{"compound": "CHCHC* dissociation to CCHC* + H* on N/Rh(111) with 4.0 N atoms/nm²", "system": "surface cell area 1.01 nm²", "method": "optB88-vdW//rev-vdW-DF2", "remark": "the same calculation in rev-vdW-DF2 missed its lab check on clean surfaces' barriers; the layer rearranges into a higher form than its reference, and a lower one may exist", "barrier height from the adsorbed reactant to the transition state [eV]": 0.97, "reverse barrier height, E_b,rev, from products at infinite separation on the surface [eV]": 0.38, "TS energy shift, covered minus clean surface, gas-referenced [eV]": 0.50}
{"compound": "NiAl", "space_group": "Pm-3m, no. 221", "system": "constant hydrostatic P = 4 GPa, tension ∥ [111], other σ_ij relaxed, σ and ε referenced to the state under P alone", "method": "RPBE", "true stress at 1% elongation [GPa]": 2.75, "true stress at 2.5% elongation [GPa]": 6.40, "true stress at 5% elongation [GPa]": 11.5, "true stress at 7.5% elongation [GPa]": 15.4, "true stress at 10% elongation [GPa]": 18.3, "true stress at 12.5% elongation [GPa]": 20.2}
{"compound": "vacant N site near the boundary between SiO2 and GaN(1-100)", "system": "0.6 Å from interface 2 on the GaN side, at a site with 3 Ga and 1 Si nearest neighbours", "method": "HSE06", "remark": "one site in one model; the defect moves or rebonds away from this site", "net spin moment, q = 0 [μB]": 1, "d_min(Ga–Ga) across the vacancy, q = 0 [Å]": 3.18, "maximum on-site spin moment from Hirshfeld partitioning, on Si, charge state 0 [μB]": 0.52}
{"compound": "bare Ir(111)", "system": "C atom (bonded to 3 H and N; one of 6 alike) of intact adsorbed SiH(NMe2)3, coverage 0.98 per nm²", "method": "r2SCAN ΔSCF on r2SCAN+rVV10 geometries", "remark": "its lab check passed, but had no case like this; at best metastable, as a reacted form is lower", "C 1s core-electron binding energy (CEBE) from E_F on a scale anchored to one measured line [eV]": 285.23}
{"compound": "HfO2(-111) (monoclinic, hydroxylated, 2.3 terminal OH nm⁻² + 2.3 bridging OH nm⁻²)", "system": "surface Hf atom (bonded to 6 O, and to C of the adsorbate; 1.9 Å below the adsorbate-free surface's top heavy atom) beside intact adsorbed CO, 0.76 nm⁻² coverage", "method": "r2SCAN+rVV10", "minimum bond distance r_min(Hf–O) [Å]": 2.00, "longest Hf–O bond length [Å]": 2.28, "r(Hf_surf–C_ads) [Å]": 2.54}
{"compound": "layer of adsorbed SiCl on Si-terminated TiSi(210) (lattice parameters b < c < a)", "system": "surface cell area 0.97 nm²", "method": "rev-vdW-DF2", "remark": "lies above a mixture of thinner and denser layers in rev-vdW-DF2", "eΦ at an adsorbate coverage of 3.1 per nm² [eV]": 4.83, "average Bader charge per adsorbate at a coverage of 3.1 nm⁻² [e]": -0.32}
{"compound": "α-quartz SiO2(0001) with 9.7 nm⁻² geminal silanols, after F substitution of 3.5 nm⁻² OH", "system": "1.44 nm² surface cell", "method": "HSE06//r2SCAN+rVV10", "E_HOMO of the slab (vs. vacuum level) [eV]": -9.31, "absolute conduction band edge energy of the slab (vacuum scale) [eV]": -1.81}
{"compound": "gas-phase dissociation ZnH(OMe)⁻ → Zn(OMe)⁻ + H", "method": "ωB97M-V//ωB97X-D3(BJ)", "remark": "not checked against measurements; the ion is at best metastable", "dissociation energy (T = 0 K) [eV]": 1.68}
{"compound": "Hf(NEtMe)4 adsorbed on β-Si3N4(0001) with 6.0 NH2 and 6.0 NH per nm²", "system": "molecular adsorption, coverage 0.67 nm⁻²", "method": "RPBE-D3//r2SCAN+rVV10", "remark": "not checked against measurements", "adsorption energy (negative if bound) [eV]": -0.94}
{"compound": "SiBr2Cl* dissociation to SiBrCl* + Br* over the hexagonal MoSi2(10-11) surface with Si termination", "method": "rev-vdW-DF2", "remark": "the surface itself rearranges", "TS Si···Br distance (bond cleavage) [Å]": 2.91, "absolute value of the transition-state imaginary frequency, frozen slab [cm^-1]": 115, "Q_ads^TS (Bader, net) [e]": -0.57, "zero-point energy contribution to the forward activation barrier [eV]": -0.02}
{"compound": "Ru", "space_group": "P6_3/mmc, no. 194", "system": "freestanding (11-20) thin film (t = 0.95 nm), number of atomic layers N = 7", "method": "r2SCAN", "remark": "magnetic here, unlike the bulk, perhaps spuriously; functionals differ widely on its moments", "largest local magnetic moment on any atom [μB]": 1.05, "min. on-site moment μ_min (negative if antiparallel to μ_max) [μB]": -0.02, "summed site magnetic moments Σm_i per 14-atom cell [μB]": 4.36}
{"compound": "homogeneous gas reaction in which AlH(CH3)2 and SiH2I2 swap ligands to yield Al(CH3)2I and SiH3I", "method": "ωB97X-D3(BJ)", "singlet TS entropy relative to isolated reactants (T = 298 K, p = 1 bar) [J/(mol K)]": -175.6, "zero-point energy of the singlet transition state relative to the separated reactants [kJ mol⁻¹]": 9.0}
{"compound": "melt-quenched amorphous InGaZnO4 (quench rate 270 K/ps)", "system": "O atom (bonded to 3 In at 2.03 to 2.28 Å), quenched structure 8, no defects", "method": "HSE06 on r2SCAN geometries", "remark": "such values missed their lab check; a learned potential made the glass", "nuclear quadrupole coupling constant C_Q of ¹⁷O [MHz]": -3.73}
{"compound": "CH3CH* dissociation to CH3* + CH* over the Ru/Si-terminated CsCl-type RuSi(110) slab", "method": "RPBE//rev-vdW-DF2", "barrier height from the adsorbed reactant to the transition state [eV]": 1.21}
{"compound": "Ca and Hf co-doped wurtzite AlN (8.33% and 8.33% of cation sites, respectively)", "system": "(0001) film, ε_xx = ε_yy = -3%, single SQS cell (Al40Ca4Hf4N48)", "method": "r2SCAN+rVV10", "cell volume normalized per cation site [Å^3]": 21.56, "axial ratio": 1.661, "mean internal coordinate u": 0.3762, "half the trace of the in-plane stress tensor (tensile positive) [GPa]": -12.5}
{"compound": "the gas-phase dissociative ionization e⁻ + ScCl3(NH3) → ScCl2(NH3) + Cl⁺ + 2 e⁻", "method": "CCSD(T)//ωB97X-D3(BJ)", "remark": "not checked against measurements", "reaction threshold energy from thermochemistry at 0 K [eV]": 18.38}
{"compound": "amorphous 2:1:1 indium-gallium-zinc oxide", "system": "In atom (bonded to 5 O; 3.18 Å from the defect) at interstitial H (charge +1; as a hydroxyl; nearest metals Zn at 2.3 Å, In at 2.6 Å, In at 2.7 Å, In at 2.9 Å and In at 2.9 Å)", "method": "HSE06 on r2SCAN geometries", "remark": "such values missed their lab check, which had only other elements; a learned potential made the glass", "quadrupole coupling constant C_Q of ¹¹⁵In [MHz]": 217}
{"compound": "AlF2⁺ + F dissociation pathway of isolated AlF3⁺", "method": "ωB97M-V//ωB97X-D3(BJ)", "remark": "not checked against measurements; unsure, as CCSD(T) disagrees", "dissociation energy (T = 0 K) [eV]": 1.06}
{"compound": "TiNBr2 on the N/Ti-terminated (100) surface of TiN", "method": "r2SCAN+rVV10//rev-vdW-DF2", "remark": "the same calculation in rev-vdW-DF2 missed its lab check", "E_f (vs. Ti(s), HBr(g), NH3(g), H2(g)) [eV]": -5.21}
{"compound": "a-GaZnO (Ga:Zn = 2:1)", "system": "Ga atom (bonded to 4 O; 2.40 Å from the defect) at an O vacancy holding one H (charge +1; as H on metal; the missing O was bonded to 3 Ga; nearest metals Ga at 1.9 Å, Ga at 2.4 Å, Ga at 2.6 Å, Ga at 3.0 Å and Zn at 3.3 Å)", "method": "LAK on r2SCAN geometries", "remark": "such values missed their lab check; a learned potential made the glass; includes a lasting rearrangement of the glass; the sign means little, as η is near 1", "⁷¹Ga quadrupolar coupling constant C_Q [MHz]": 14.6}
{"compound": "missing O atom with H added, near the boundary of amorphous HfO2 on amorphous InGa3Zn2O8", "system": "0.2 Å from interface 1 on the amorphous HfO2 side", "method": "r2SCAN", "remark": "one site in one model; includes a wider rearrangement of the stack; a lower structure may be missing; the passivant doesn't stay bonded at the defect; its depth differs with its charge; not checked against measurements", "hydrogen binding energy with respect to interstitial H 3.8 Å into amorphous HfO2 (positive = bound), Fermi level at the valence-band maximum of amorphous InGa3Zn2O8 [eV]": 0.05, "binding energy of H relative to interstitial H at 3.8 Å into the amorphous HfO2, positive for bound, E_F at the a-InGa3Zn2O8 midgap [eV]": 0.05, "H binding energy relative to interstitial H 3.8 Å into a-HfO2, positive if bound, E_F at the CBM of a-InGa3Zn2O8 [eV]": 0.05}
{"compound": "substitutional point defect Bi_B in an unsupported h-BN monolayer", "method": "HSE06", "favoured charge state q for E_F in the middle of the gap [e]": 0.00, "most positive stable charge state [e]": 0.00, "lower limit of the stable charge-state range [e]": -1}
{"compound": "F⁺ ejection from gaseous CHF=CF under electron impact (products: C2HF + F⁺ + 2 e⁻)", "system": "parent molecule: 1,2-difluorovinyl radical", "method": "PBE0-D3(BJ)//ωB97X-D3(BJ)", "remark": "not checked against measurements", "reaction threshold energy from thermochemistry at 0 K [eV]": 20.00}
{"compound": "IrAl(110)/w-AlN(0001)/IrAl(110) heterostructure under short-circuit boundary conditions", "system": "idealized single-domain stack with sharp interfaces, film of 8 cation planes, its in-plane lattice imposed on IrAl (CsCl prototype)", "method": "RPBE on r2SCAN+rVV10 geometries", "remark": "the same calculation in HSE06 missed its lab check; the electrode is strained by up to 5.8%; sensitive to the k-mesh", "conduction-band offset from the electrode Fermi level (P away from the interface) [eV]": 2.65, "electron Schottky barrier height with polarization pointing toward the interface [eV]": 2.68, "φ_Bp at the interface where P points from the electrode into the film [eV]": 1.69, "hole barrier height for polarization directed toward the interface [eV]": 1.66}